First-principles data

We ran r2SCAN+rVV10 with HSE06 band edges on F on O's site in C16H6O8Pb2 (C2/m) (site 8j at 0.2 0.19 0.79, in equilibrium with the phases into which the crystal would decompose) and found that its formation energy in the +1 charge state with the Fermi level at the valence band maximum is 0.16 eV, its formation energy in the 0 charge state with the Fermi level at the valence band maximum is 2.45 eV and its formation energy in the -1 charge state with the Fermi level at the valence band maximum is 4.83 eV.

When vanadium on the cadmium site in Cd$_3$Te$_2$Se (Cc, No. 9) (site 4a at 0 0.08 0) is calculated with r2SCAN+rVV10 with HSE06 band edges, the number of unpaired electrons (q = +1) is 2 and the number of unpaired electrons (q = 0) is 3.

We ran r²SCAN on the (001) CeAg2Ge2 surface (#139) (top layer a half-occupied layer of Ag, then Ge) and found that its vacuum work function is 3.80 eV.

We ran r²SCAN on a (10-10)-oriented surface of Al$_3$Zr$_3$C$_5$ (P6$_3$/mmc, No. 194) (2 C (out of Zr$_2$Al$_2$C$_3$) termination above Zr$_2$Al$_2$C (out of Zr$_2$Al$_2$C$_3$) and Zr$_2$Al$_2$C$_4$) and found that its E$_{surf}$ is 2.94 J/m2.

When interstitial cobalt diffusion in HfO$_2$ (P2$_1$/c, No. 14) (monoclinic, +2 charge state, unpaired electrons: 1) is calculated with HSE06 (remark: If the spin changes on the way, to 3 unpaired electrons, the barrier in r2SCAN could be as low as 3.10 eV; If the spin changes on the way, to 3 unpaired electrons, the barrier in HSE06 could be as low as 2.89 eV), the [1 0 1] migration barrier is 3.42 eV.

When interstitial oxygen in wollastonite-type CaGeO$_3$ is calculated with r2SCAN with HSE06 band edges, the PL band width W(300 K) for electron capture by the -1 state is 0.77 eV.

We ran r2SCAN+rVV10 on a (0001)-oriented surface of 1T-PtTe$_2$ (Te termination above Pt) and found that its Te surface-atom displacement along the outward normal, referenced to the slab center is -0.02 Å.

We ran r²SCAN on a random alloy of Ba3V1.3Nb0.7O8 (R-3m) and found that its atomic volume is 16.4 Å³/atom.

We ran r2SCAN+rVV10 on a (111)-oriented surface of C$_{24}$H$_{32}$CuN$_4$O$_6$ (P-1, No. 2) (H termination above a half layer of H, C (out of CH), C (out of CH), H, a half layer of C, C, H, H (out of CH), H (out of CH), C, CO, a half layer of H and C$_2$H$_3$ON) and found that its H surface-atom displacement along the outward normal, referenced to the slab center is 0.06 Å.

When the (011) surface of Ba2P2TeO9 (P-1) (ending in O over O and Te, from the bulk band edges) is calculated with HSE06, the EA is 2.20 eV.

When PdCoP (P4/nmm, No. 129) is calculated with r²SCAN, the distance between the nearest cobalt and phosphorus atoms is 2.20 Å and the distance between the nearest palladium and phosphorus atoms is 2.32 Å.

When a (10-11)-oriented surface of GaV$_2$C (P6$_3$/mmc, No. 194) (a half layer of C termination above Ga) is calculated with r²SCAN, the vacuum work function is 4.52 eV.

We ran r²SCAN on a (100)-oriented surface of paramontroseite VO$_2$ (O termination above V) and found that its direction-averaged surface stress (tensile positive) is 0.5 N/m.

We ran r2SCAN with HSE06 band edges on an interstitial tantalum atom in zinc-blende GaAs (in the growth that favours it most) and found that its E$_{form}$ (E$_F$ at midgap) is 4.45 eV.

When antisite indium on the strontium sublattice in TaInSr$_2$O$_6$ (C2/m, No. 12) is calculated with r2SCAN with HSE06 band edges, the trap level E$_t$ − E$_v$ (+/-) is 3.37 eV, the trap depth E$_c$ − E$_t$ (+/-) is 2.36 eV, the trap level E$_t$ − E$_v$ (-/3-) is 5.16 eV and the trap depth E$_c$ − E$_t$ (-/3-) is 0.56 eV.

We ran HSE06 on silver on the molybdenum site in molybdenite (MoS$_2$) (P6$_3$/mmc, No. 194) and found that its E$_{ZPL}$ (electron capture, initial charge 0) is 0.86 eV, its lattice relaxation energy for electron capture by the 0 charge state is 0.04 eV, its photoluminescence peak energy for radiative recombination of a conduction-band electron with the defect in charge state 0 is 0.82 eV and its PL band width W(300 K) for electron capture by the 0 state is 0.11 eV.

When an isolated Sb solute atom in TaSiAs (P4/nmm, No. 129) is calculated with r²SCAN (remark: it replaces As), the enthalpy of dissolution per solute atom at saturation is 0.51 eV and the volume change is 6.4 Å³ per solute atom.

We ran r²SCAN on a (10-1)-oriented surface of MgSrB$_2$O$_5$ (P2$_1$/c, No. 14) (O termination above a half layer of B$_4$O$_4$, O, O and Mg) and found that its E$_{SS}$ − E$_V$ (filled surface states) is 0.62 eV, its depth of empty surface states below the conduction band minimum is 1.02 eV and its direction-averaged surface stress (tensile positive) is -0.9 N/m.

We ran r2SCAN with HSE06 band edges on Mo on V's site in Cu3VSe4 (P-43m) (remark: further charges may be stable) and found that its trap level E$_t$ − E$_v$ (+/0) is 1.04 eV and its trap depth E$_c$ − E$_t$ (+/0) is 0.69 eV.

We ran r²SCAN on a defect pair of an interstitial oxygen atom and a selenium substitutional in c-Si and found that its trap level E$_t$ − E$_v$ (2+/+) is 0.28 eV and its trap level E$_t$ − E$_v$ (+/0) is 0.64 eV.

When a (130)-oriented surface of Fe$_2$MgO$_4$ (Cmcm, No. 63) (O termination above Mg, from the bulk band edges) is calculated with r2SCAN+U, the EA is 3.60 eV.

We ran r2SCAN+rVV10 on the (10-1) surface of BiSnBS4 (P21) (ending in SnS over 2 S) and found that its S surface-atom displacement along the outward normal, referenced to the slab center is 0.03 Å and its Sn surface-atom displacement along the outward normal, referenced to the slab center is -0.05 Å.

We ran r2SCAN with HSE06 band edges on nickel on the beryllium site in Be$_2$TeSe (I-42d, No. 122) and found that its number of unpaired electrons (q = +1) is 3, its number of unpaired electrons (q = 0) is 2 and its number of unpaired electrons (q = -1) is 1.

We ran RPA+ on r2SCAN's orbitals on interstitial palladium diffusion in SiC (4H, neutral) (remark: this method missed its lab check) and found that its barrier height for (0 0 1) in-plane migration is 0.87 eV.